Calculated properties

| Compound | Symmetry | Case | Method | Remark | Result |
|---|---|---|---|---|---|
| Ge$_{2}$HfSnO$_{6}$ | P4/mmm | - | HSE06 | - | calculated E$_{gap}$ 2.6 eV |
| ReSeTe | - | sheet | r²SCAN | without LO-TO splitting | top zone-centre optical mode 258 cm-1 |
| ordered Sb$_{2}$S$_{1.5}$Se$_{0.5}$Te | - | nanosheet, uniaxial strain ε$_{xx}$ = +1%, x ∥ shortest lattice vector | HSE06 | - | calculated lowest direct bandgap 1.384 eV |
| ScCuSTe | Pmm2 | - | PET-OMat-S (machine-learned potential) | - | incompressibility 35 GPa |
| iron(III) tantalate (FeTaO$_{4}$) | P2$_{1}$/c | - | LAK | not the ground state | magnetization M 0.8 μB/atom |
| SnSSe | - | nanosheet | LDA | - | lattice parameter along the a axis 3.695 Å; b-axis length 6.384 Å; average nearest-neighbor distance 2.596 Å; vertical height h between the lowest and highest atoms 3.203 Å |
| Li2Ni3VO8 | P2/c | - | r²SCAN | - | magnetization M 0.2 μB/atom |
| ZrP | Fm-3m | - | SevenNet-0 (machine-learned potential) | - | longitudinal acoustic velocity (polycrystalline average) 6.387 km/s; shear sound speed (polycrystalline) 3.279 km/s; θ$_{D}$ from the mean sound velocity 412.4 K |